Computed values

Task: estimate the LDA result for CdBeSSe (Pmm2).
Answer: average electron effective mass 0.18 m_e

Task: estimate the HSE12+SOC result for TaZrTi2N4 (Pmm2).
Answer: computed electronic band gap 0.00 eV

Q: What does TPSS give for TiGeSi (Imm2)?
A: The electronic DOS in a window of about ±0.2 eV centered on the Fermi energy is 0.486 states/eV per atom and the average electron speed at the Fermi level is 5.955 10⁵ m/s.

Task: estimate the r²SCAN result for Sr3PbO4 (Amm2) (+4.5% biaxial strain in the (100) plane).
Answer: a-axis length 5.017 Å, unit cell dimension b 7.740 Å, cell length c 7.644 Å, density 5.975 g/cm^3, mean nearest-neighbour distance 2.429 Å and d_min(Pb–first shell) 2.273 Å

Task: estimate the r²SCAN result for GaGd3O (P-4m2) (in the unit cell of Gd3AlO).
Answer: computed electronic band gap 0.00 eV

Task: estimate the WC result for CdMgSe2 (R3m).
Answer: total-energy difference E − E_P-4m2 0.27 meV/atom

Task: estimate the HSE06 result for SrAsPN4 (Cc) (in the unit cell of CaAsPN4).
Answer: computed electronic band gap 4.74 eV

Task: estimate the TM result for CrTa5 (C2/m) (uniaxial strain ε = +2% along [001]).
Answer: electronic DOS in a window of about ±0.2 eV centered on the Fermi energy 1.198 states/eV per atom

Q: What does HSE06 give for TlAgTe (P4/nmm)?
A: The computed electronic band gap is 0.97 eV.

Task: estimate the LDA result for ScSbSe3 (P2_1/m).
Answer: softest optical mode frequency at q = 0 (negative if unstable) 54.30 cm-1

Q: What does PBEsol give for LaSc4 (I4/m)?
A: The ΔEf is 0.07 eV atom⁻¹.

Task: estimate the PBEsol result for Nb3Ta2Zr (P4/mmm).
Answer: bulk elastic modulus 162 GPa

Q: What does optB86b-vdW give for CrVNb4C2N4 (Cm)?
A: The electronic DOS in a window of about ±0.4 eV centered on the Fermi energy is 0.412 states/eV per atom.

Q: What does LDA give for Ge6S2Te3Se (Cm)?
A: The computed lowest direct bandgap is 0.421 eV.

Q: What does PET-OMAD-S (machine-learned potential) give for In5P2As3 (Cm) (at 6 GPa)?
A: The V/N is 24.9 A^3/atom.

Task: estimate the PBEsol result for GaNb3C2 (P6_3/mmc).
Answer: c33 355.8 GPa, c44 156.4 GPa, Poisson's ratio (Voigt–Reuss–Hill average) 0.234, polycrystalline longitudinal sound velocity 7.234 km/s, transverse sound velocity vt of the polycrystalline aggregate 4.264 km/s and θD from the mean sound velocity 597.1 K

Q: What does rVV10 give for F (C2/m)?
A: The softest optical mode frequency at q = 0 (negative if unstable) is 69.15 cm-1.

Task: estimate the PBEsol result for GaBP2 (R3m) (remark: doubtful).
Answer: relative permittivity εr (electronic contribution, averaged over directions) 10.67, orientation-averaged phonon thermal conductivity at 300 K 52.77 W/mK, 300 K lattice thermal conductivity (LTC) transverse to the c axis 53.59 W/mK, lattice thermal conductivity in the c direction at 300 K 51.12 W/mK, Tr(κL)/3 at 300 K with zero isotopic mass variance 56.92 W/mK and static refractive index n(0) averaged over directions 3.267

Q: What does SCAN give for Ba4SeTe3 (Cmmm) (remark: doubtful: it includes the strain energy of another functional's geometry)?
A: The ΔEf is -2.09 eV atom⁻¹.

Task: estimate the r²SCAN result for InAlP2 (P-4m2) (+2% biaxial strain in the (001) plane).
Answer: strain energy 6.315 meV/atom and average in-plane stress (tensile positive) 2.175 GPa

Q: What does WC give for YPdP (P63/mmc)?
A: The V/N is 18.5 A^3/atom.

Q: What does r²SCAN give for In5PSb4 (R3m) (-1.5% equibiaxial strain in (0001))?
A: The a-axis length is 4.479 Å, the cell length c is 56.22 Å, the density is 5.570 g/cm^3, the mean nearest-neighbour distance is 2.731 Å, the d_min(In–first shell) is 2.562 Å and the maximum first-shell In–neighbour separation r_max is 2.843 Å.

Q: What does rSCAN give for ZrGeO4 (I-4m2)?
A: The computed lowest direct bandgap is 4.033 eV.

Task: estimate the LDA result for InCuBe2Te4 (I-42m).
Answer: c13 46.46 GPa, c33 87.36 GPa, c44 39.27 GPa, Poisson's ratio (Voigt–Reuss–Hill average) 0.286, polycrystalline longitudinal sound velocity 4.107 km/s and transverse sound velocity vt of the polycrystalline aggregate 2.248 km/s

Q: What does PBEsol give for KAs (Cmcm)?
A: The electronic DOS in a window of about ±0.2 eV centered on the Fermi energy is 0.317 states/eV per atom.

Task: estimate the r²SCAN result for Ni2Co2PdPt (Imm2).
Answer: electronic DOS in a window of about ±0.4 eV centered on the Fermi energy 1.031 states/eV per atom, degree of spin polarisation around EF -74.79 %, highest zone-center phonon frequency of the computed cell 406.8 cm-1 and maximum site-projected spin moment 2.104 μB

Task: estimate the r²SCAN+rVV10 result for InLa2Si2 (Immm).
Answer: electronic DOS in a window of about ±0.2 eV centered on the Fermi energy 0.570 states/eV per atom

Q: What does HSE06 give for PbSi3Ge4 (P3m1) (remark: doubtful: it includes the strain energy of another functional's geometry)?
A: The ΔEf is 0.17 eV atom⁻¹.

Q: What does r²SCAN+D3(BJ)+SOC give for Ru6TiW (P-6m2)?
A: The V/N is 13.9 A^3/atom.

Task: estimate the PBEsol+D3(BJ) result for Bi4Sr4Rb3K (I4mm) (remark: doubtful: it includes the strain energy of another functional's geometry).
Answer: ΔEf -0.66 eV atom⁻¹

Q: What does PBEsol give for AlYPAs (R3m) (remark: without LO-TO splitting)?
A: The highest-frequency Γ mode without LO–TO splitting is 418 cm-1.

Q: What does r²SCAN+SOC give for TiWC2 (P31m)?
A: The computed electronic band gap is 0.00 eV.